DFT results

Calculations on Mo2IrB2 (space group Pnnm) (r2SCAN structure, axes c < a < b) with HSE06 + Boltzmann transport with a constant mean free path (remark: the same calculation in r2SCAN missed its lab check; the mean Hall coefficient's sign depends on the scattering that is assumed) yield an ordinary weak-field Hall coefficient at 295 K (negative if electron-like) (field along a) of -2.99 ×10⁻¹⁰ m³/C, an ordinary weak-field Hall coefficient at 295 K (negative if electron-like) (field along b) of 0.599 ×10⁻¹⁰ m³/C, an ordinary weak-field Hall coefficient at 295 K (negative if electron-like) (field along c) of 3.16 ×10⁻¹⁰ m³/C and an ordinary weak-field Hall coefficient at 295 K (negative if electron-like) (averaged over directions) of 0.255 ×10⁻¹⁰ m³/C.
With RPBE + Boltzmann transport with electron-phonon scattering, we obtain for CsCl-type RuTi (remark: the same calculation in r2SCAN missed its lab check on Hall coefficients for a constant mean free path) an ordinary weak-field Hall coefficient at 295 K (negative if electron-like) of 9.20 ×10⁻¹⁰ m³/C and a phonon-limited Hall mobility at 295 K of 160 cm²/(V s).
Calculations on cubic Li3Pd (space group Fm-3m) (r2SCAN-relaxed structure) with r2SCAN with spin–orbit coupling + Boltzmann transport with a constant relaxation time (remark: the same calculation in r2SCAN missed its lab check on Hall coefficients for a constant mean free path) yield an ordinary weak-field Hall coefficient at 295 K (negative if electron-like) of 0.426 ×10⁻¹⁰ m³/C.
Calculations on tetragonal Bi2O4Pd (space group I4cm) (r2SCAN-relaxed structure) with LAK + Boltzmann transport with a constant relaxation time (remark: the same calculation in r2SCAN missed its lab check on Hall coefficients for a constant mean free path; it has a gap, or nearly one, in some functional, so may be no metal) yield an ordinary weak-field Hall coefficient at 295 K (negative if electron-like) (field along a) of 12.9 ×10⁻¹⁰ m³/C, an ordinary weak-field Hall coefficient at 295 K (negative if electron-like) (field along c) of -75.8 ×10⁻¹⁰ m³/C and an ordinary weak-field Hall coefficient at 295 K (negative if electron-like) (averaged over directions) of -16.6 ×10⁻¹⁰ m³/C.
With HSE06 + Boltzmann transport with a constant relaxation time, we obtain for Lu3NiGa5 (space group P-62m) (r2SCAN structure) (remark: the same calculation in r2SCAN missed its lab check on Hall coefficients for a constant mean free path; the mean Hall coefficient's sign depends on the scattering that is assumed) an ordinary weak-field Hall coefficient at 295 K (negative if electron-like) (field along a) of 6.75 ×10⁻¹⁰ m³/C, an ordinary weak-field Hall coefficient at 295 K (negative if electron-like) (field along c) of -1.57 ×10⁻¹⁰ m³/C and an ordinary weak-field Hall coefficient at 295 K (negative if electron-like) (averaged over directions) of 3.97 ×10⁻¹⁰ m³/C.
With r2SCAN with spin–orbit coupling + Boltzmann transport with a constant relaxation time, we obtain for tetragonal Ni2SnZr2 (space group P42/mnm) (r2SCAN-relaxed structure) (remark: the same calculation in r2SCAN missed its lab check on Hall coefficients for a constant mean free path; the mean Hall coefficient's sign depends on the scattering that is assumed) an ordinary weak-field Hall coefficient at 295 K (negative if electron-like) (field along a) of -0.761 ×10⁻¹⁰ m³/C, an ordinary weak-field Hall coefficient at 295 K (negative if electron-like) (field along c) of -1.87 ×10⁻¹⁰ m³/C and an ordinary weak-field Hall coefficient at 295 K (negative if electron-like) (averaged over directions) of -1.13 ×10⁻¹⁰ m³/C.
Calculations on tetragonal CoGa5Lu (space group P4/mmm) (r2SCAN-relaxed structure) with r2SCAN with spin–orbit coupling + Boltzmann transport with a constant mean free path (remark: the same calculation in r2SCAN missed its lab check; the mean Hall coefficient's sign depends on the scattering that is assumed) yield an ordinary weak-field Hall coefficient at 295 K (negative if electron-like) (field along a) of 3.21 ×10⁻¹⁰ m³/C, an ordinary weak-field Hall coefficient at 295 K (negative if electron-like) (field along c) of -2.59 ×10⁻¹⁰ m³/C and an ordinary weak-field Hall coefficient at 295 K (negative if electron-like) (averaged over directions) of 1.28 ×10⁻¹⁰ m³/C.
With r2SCAN + Boltzmann transport with a constant mean free path, we obtain for orthorhombic NbPd2 (space group Immm) (structure optimized with r2SCAN, axes chosen so that c > b > a) (remark: this method missed its lab check; the mean Hall coefficient's sign depends on the scattering that is assumed; the bands' parts of the mean Hall coefficient nearly cancel, so unequal scattering could change even its sign; so anisotropic that a polycrystal's value can lie far from the mean) an ordinary weak-field Hall coefficient at 295 K (negative if electron-like) (field along a) of -0.400 ×10⁻¹⁰ m³/C, an ordinary weak-field Hall coefficient at 295 K (negative if electron-like) (field along b) of -1.07 ×10⁻¹⁰ m³/C, an ordinary weak-field Hall coefficient at 295 K (negative if electron-like) (field along c) of 0.833 ×10⁻¹⁰ m³/C and an ordinary weak-field Hall coefficient at 295 K (negative if electron-like) (averaged over directions) of -0.214 ×10⁻¹⁰ m³/C.